First-principles data

Compound & Case & Functional & Remark & net GPC (Ir, 200 °C) [atoms/nm²] & net GPC (Ir, 300 °C) [atoms/nm²] \\
\hline
thermal ALD of Ir on Ir(111) from Ir(C2H4)2(acac), then N2H4 & doses: 10 Pa for 2 s then 100 Pa for 10 s, with 5 s purges, acac: acetylacetonate & a mean-field microkinetic model on optB88-vdW//rev-vdW-DF2 (worse than guessing on published processes) & this model missed its lab check; the model has no sink for the precursor's carbon, so any that stays limits growth; self-limited growth, with solid C favoured & 0.92 & 1.8 \\